Simulation summary

an unsupported 8-cation-layer (101) slab cleaved from ferroelectric o-Hf0.5Zr0.5O2 (Pca21) (polar axis c, Hf and Zr in alternate planes, with 1 × (O replaced by 2 F) on each face per 37 Å² cell) was studied in r2SCAN+rVV10 (remark: not checked against measurements; it may have no barrier to the lower form; only metastable), where its layer-averaged cation Bader charge (cation layer 1, numbered from the positive face of the polarisation) equals 2.66 e, its layer-averaged cation Bader charge (cation layer 2, numbered from the positive face of the polarisation) equals 2.66 e, its layer-averaged cation Bader charge (cation layer 3, numbered from the positive face of the polarisation) equals 2.67 e, its layer-averaged cation Bader charge (cation layer 4, numbered from the positive face of the polarisation) equals 2.67 e, its layer-averaged cation Bader charge (cation layer 5, numbered from the positive face of the polarisation) equals 2.67 e and its layer-averaged cation Bader charge (cation layer 6, numbered from the positive face of the polarisation) equals 2.68 e.
Within ωB97M-V/SMD//B3LYP-D4 with 12 explicit outer waters, the aqueous equilibrium [Ga(H2O)6]³⁺ ⇌ [Ga(OH)(H2O)5]²⁺ + H⁺ (remark: this method missed its lab check; the method's mean absolute error on like measurements is 1.6 log units; a structure keeps a stray imaginary mode) is found to have an acid dissociation constant (pKa) at 25 °C of 2.2 and a ΔrG° at 25 °C of 12.7 kJ/mol.
the gas-phase reaction CF3C(O)CCOH → CF3C(O)CCO + H was studied in PBE0-D3(BJ) (remark: not checked against measurements), where its heat of reaction, ΔH, at 298 K equals 273.7 kJ/mol and its reaction entropy at 298 K and 1 bar equals 127 J/(mol K).
The band of the Hf-N stretch of N bonded to two C and Hf (mixed with the rock of CH3 bonded to N; one mode per cell) at the reacting site before the step O-Hf(C5H5)(NMe2)2* → O-HfH(C5H5)(NMe2)* + MeN=CH2 (earlier: HfCp(NMe2)3 binds at O-H and loses NMe2 as HNMe2) on alpha-cristobalite SiO2 (101) surface carrying 4.9 × 10¹⁴ single silanols/cm² (1.6 nm² cell) was studied in r2SCAN+rVV10 (remark: such values missed their lab check in r2SCAN+rVV10), where its vibrational frequency in the harmonic approximation equals 546 cm^-1 and its harmonic frequency of the deuterated isotopologue (D replacing H) equals 484 cm^-1.
Within LAK on r2SCAN geometries, an O atom (neighbours Ga at 1.80 Å (which has 4 O), Ga at 1.81 Å (5 O), Ga at 1.93 Å (5 O); H at 2.21 Å; 2.21 Å from the defect) at interstitial H (charge 0; as H on metal; nearest metals Ga at 1.8 Å, Ga at 2.2 Å, Ga at 2.6 Å, Ga at 2.8 Å and Ga at 3.4 Å) in glassy Ga2O3 (remark: a learned potential made the glass; this form is never the stable one in HSE06) is found to have a spin-up minus spin-down s-electron count in the atomic PAW sphere of 0.004 electrons and an on-site p spin magnetisation within the PAW radius of 0.044 electrons.
an O vacancy with added H near the interface of amorphous SiO2 on amorphous InGaZnO4 (model 2) (6.4 Å into the amorphous InGaZnO4 from interface 2) was studied in r²SCAN (remark: one site in one model; includes a wider rearrangement of the stack; a lower structure may be missing; the passivant doesn't stay bonded at the defect; not checked against measurements), where its DFT reaction energy of passivation against H2 molecules, EF at mid-gap in amorphous InGaZnO4 (negative values exothermic) equals -1.24 eV.
Al at the Σ9 (114)[1-10] symmetric tilt grain boundary in bcc Mo (one solute atom per 0.84 nm²) was studied in r²SCAN (remark: this method missed its lab check), where its ΔE_seg for the most stable segregation site, bulk Mo substitutional reference (negative = attractive) equals -0.46 eV.
Within harmonic transition-state theory on RPBE//rev-vdW-DF2, the elementary step SiH3Cl* → SiH3* + Cl* on the Si-terminated (011) surface of IrSi (axes b < a < c) (remark: no saddle, as the path falls straight to the products; further bonds break past the saddle; the reactant is unbound in this method, so this means little) is found to have a base-10 logarithm of the forward reaction rate constant in s⁻¹ at 200 °C of 11.2, a base-10 logarithm of the forward reaction rate constant in s⁻¹ at 300 °C of 11.3 and a base-10 logarithm of the forward reaction rate constant in s⁻¹ at 400 °C of 11.3.
F on O's site in amorphous InGaZnO4 of low density (5.53 g/cm³) (Fermi level at the conduction band minimum, against ½F2 and ½O2) was studied in HSE (remark: a learned potential made the glass; not checked against measurements), where its formation energy spread (1σ) over sites at charge +1 equals 0.40 eV.
Within r²SCAN, Al-substituting Ru at the [001] symmetric tilt Σ5 (310) grain boundary in CsCl-type RuAl (most stable site, one antisite atom per 0.84 nm²) is found to have a minimum Ru-Al separation at the Ru antisite of 2.39 Å, a nearest-neighbour Ru-Ru distance of the antisite atom of 2.63 Å, a Ru-antisite Bader charge of -0.89 e, a Hirshfeld magnetic moment of the Ru antisite of 0.00 μB and a site volume of the Ru antisite atom by Voronoi analysis of 15.3 Å³.
Within rev-vdW-DF2, CH3C(CH2)OH adsorbed on Rh(211) (remark: this method missed its lab check) is found to have a ΔE_ads (negative for stable adsorption) of -1.79 eV and an E_f [CH4(g)/H2O(g)/H2(g) reference] of 1.55 eV.
Al on Ga's site with added H near the interface of amorphous Al2O3 on amorphous InGa3Zn2O8 (0.3 Å into the amorphous InGa3Zn2O8 from interface 1) was studied in HSE (remark: one site in one model; not checked against measurements), where its EB, positive when bound, relative to interstitial H 5.5 Å deep in amorphous InGa3Zn2O8, EF = E_VBM of amorphous InGa3Zn2O8 equals -0.04 eV, its binding energy (positive if bound) relative to interstitial H 5.5 Å into the amorphous InGa3Zn2O8, Fermi level at mid-gap of amorphous InGa3Zn2O8 equals -0.04 eV and its H binding energy relative to interstitial H 5.5 Å into a-InGa3Zn2O8, positive if bound, EF at the CBM of a-InGa3Zn2O8 equals -0.04 eV.
a freestanding (112)-oriented tetragonal HfO2 (P42/nmc) thin film with a thickness of 8 cation layers (indexed on a 3.6 × 3.6 × 5.2 Å cell, with 2 × (O replaced by 2 F) on each face per 36 Å² cell) was studied in r2SCAN+rVV10 (remark: not checked against measurements; it may have no barrier to the lower form; only metastable; the k-mesh can miss a band edge), where its IE (higher-E_vac face) equals 9.63 eV, its ionisation potential referenced to the lower of the two faces' vacuum levels equals 9.60 eV, its electron affinity (E_vac − EC), higher-E_vac face equals 4.17 eV, its electron affinity relative to the lower of the film's two vacuum levels equals 4.14 eV and its calculated bandgap energy (counting any surface states) equals 5.45 eV.
Within r²SCAN, polar orthorhombic (Pca21) Hf0.5Zr0.5O2 with Sn on 12.5% of the cation sites (stress-free, one quasi-random Hf14Zr14Sn4O64 cell, uniform polarization reversal with the polar and spacer layers swapping roles) (remark: not checked against measurements) is found to have a transition-state energy for polarization switching, relative to the initial polar state of 27.3 meV per formula unit, a relative energy of the reversed state (initial state = 0, dopants not redistributed) of 0.1 meV per formula unit and a spontaneous polarisation along c, taken as half the switched charge of 44.9 μC/cm2.
An O atom (bonded to 3 In and 1 Ga; 3.96 Å from the defect) at interstitial H (charge +1; as a hydroxyl; nearest metals Zn at 2.4 Å, In at 2.6 Å, Ga at 2.6 Å, In at 2.7 Å and In at 2.8 Å) in amorphous In-Ga-Zn oxide (In:Ga:Zn = 10:1:1) was studied in r²SCAN (remark: such values missed their lab check; a learned potential made the glass), where its ¹⁷O NMR quadrupolar coupling parameter C_Q equals 2.77 MHz and its asymmetry ηQ of the quadrupole coupling tensor equals 0.85.
Cl replacing O (ClO) in monoclinic WO3 in P21/c, monoclinic (on the 4e site with 2 W neighbours at a mean 1.97 Å) was studied in r²SCAN, where its Q_Bader(Cl), q = +1 equals -0.54 e.
Within a collision-limit estimate on PBE0-D3(BJ), the gas-phase reaction TaF5(py) → TaF5 + pyridine (py: pyridine) (remark: not checked against measurements) is found to have a common logarithm of an upper bound on the high-pressure-limit rate constant in s⁻¹ at 200 °C of 3.9, a common logarithm of an upper bound on the high-pressure-limit rate constant in s⁻¹ at 300 °C of 6.4 and a common logarithm of an upper bound on the high-pressure-limit rate constant in s⁻¹ at 400 °C of 8.2.
A Zn atom (bonded to 4 O at 1.87 to 2.04 Å) in amorphous In-Ga-Zn oxide (In:Ga:Zn = 2:1:1) (defect-free, quenched sample 6) was studied in r²SCAN (remark: such values missed their lab check; a learned potential made the glass; the sign means little, as η is near 1), where its ⁶⁷Zn quadrupolar coupling constant C_Q equals 17.8 MHz and its asymmetry ηQ of the quadrupole coupling tensor equals 0.97.
An O atom (bonded to 2 In and 1 Ga; 3.49 Å from the defect) at an O vacancy holding one H (charge +1; as H on metal; the missing O was bonded to 4 In; nearest metals In at 2.1 Å, In at 2.2 Å, In at 2.3 Å, In at 3.0 Å and Ga at 3.3 Å) in In-Ga-O in the amorphous phase (In:Ga at. ratio 3:1) was studied in HSE06 on r2SCAN geometries (remark: such values missed their lab check; a learned potential made the glass), where its ¹⁷O NMR quadrupolar coupling parameter C_Q equals -4.02 MHz.
Within GGA-PBEsol, Ba-alloyed SrTiO3 perovskite with 3 Ba on the Sr sublattice per 4 formula units (lowest arrangement found, (001) film at -1% biaxial strain, space group Pm, pseudocubic axes a ≤ b) (remark: the same calculation in r2SCAN+rVV10 missed its lab check; functionals give different space groups; for one orientation of the dopants; the cell is polar, so this may be a frozen ferroelectric's response; r2SCAN+rVV10 missed a lab check of how strain shifts anatase's soft mode; omits the quantum motion that keeps real SrTiO3 non-polar) is found to have a soft-mode wavenumber along a of 68 cm^-1, a soft-mode frequency (E ∥ b) of 68 cm^-1, a soft-mode frequency (E ∥ c) of 79 cm^-1, a soft-mode share of the a-axis lattice permittivity of 0.55, a relative weight of the soft mode in the phonon part of the permittivity (E ∥ b) of 0.55 and a fractional soft-mode contribution to ε_ion along c of 0.11.
Within r2SCAN-D4//ωB97X-D3(BJ), the gas-phase dissociative ionization e⁻ + TiCpMe → TiCp + CH3⁺ + 2 e⁻ (remark: not checked against measurements; a ground state's spin is unsure) is found to have a thermochemical threshold at 0 K of 12.96 eV.
The reaction HfCp(NMe2)3 → C11H22HfN3* + H* (by C-H scission; HfCp(NMe2)3 = (cyclopentadienyl)tris(dimethylamido)hafnium) at a full inhibitor layer of 1-hexyne (bound by BuCCH → C6H9* + ½ H2; 6.1 per nm²) on bare Cu(111) (1.48 nm² cell) was studied in rev-vdW-DF2//r2SCAN+rVV10 (remark: not checked against measurements; a surface atom is drawn up, over an unknown barrier; from a constrained structure, not a true saddle), where its ΔE‡ relative to the separated reactants equals 4.43 eV, its activation energy from the adsorbed state equals 4.86 eV and its shift of the transition-state energy by the inhibitor, inhibited less uninhibited surface, each at its best site equals 4.77 eV.
Within rev-vdW-DF2, an adlayer of EtCp on Ni/Si-terminated NiSi(010) (axes b < a < c) (1.73 nm² cell) (remark: lies above a mixture of thinner and denser layers in rev-vdW-DF2) is found to have an electron work function at a surface coverage of 4.0 nm⁻² of 3.79 eV and an average Bader charge per adsorbate at a coverage of 4.0 nm⁻² of -0.63 e.
orthorhombic YNiGa in Pnma, orthorhombic (r2SCAN structure, axes b < a < c) was studied in PBEsol + Boltzmann transport with a constant relaxation time (remark: the same calculation in r2SCAN missed its lab check on Hall coefficients for a constant mean free path; a component's sign depends on the scattering that is assumed), where its low-field ordinary Hall constant at 295 K for a field applied along the a direction (positive if hole-like) equals -1.85 ×10⁻¹⁰ m³/C, its ordinary Hall coefficient R0 at 295 K in a weak field parallel to b (negative for electron-like carriers) equals -5.90 ×10⁻¹⁰ m³/C, its 295 K low-field ordinary Hall coefficient (B along c, electrons negative, holes positive) equals 0.120 ×10⁻¹⁰ m³/C and its direction-averaged ordinary low-field Hall coefficient RH at 295 K (negative for electrons) equals -2.54 ×10⁻¹⁰ m³/C.